Computed values

Compound  Case  Functional  Remark  Mean ΔE_rxn from zero up to this coverage [eV]
initially bare Cu(100), after adsorbing 3.9 O per nm²  reaction H2O(g) → O(surface) + H2(g), 1.01 nm² cell  RPBE//r2SCAN+rVV10  r2SCAN+rVV10 missed its lab check  0.78